Calculated properties

| formula | symmetry | method | remark | result | expt. |
|---|---|---|---|---|---|
| epsilon-diindium trisulfide | - | MPB, on r²SCAN+rVV10 with the gap of HSE06 | the shortest wavelength that was tried | shortest anomalous-dispersion wavelength λ_min of a waveguide 928 nm | - |
| inverse spinel magnesium orthostannate | Imma | HSE06 | - | theoretical direct band gap 4.53 eV; theoretical E_g (with SOC) 4.53 eV; ρ 4.77 g/cc; E_compound − E_competing phases 10 meV/atom | Mg2SnO4 (Fd-3m): density 4.74 g/cm³ |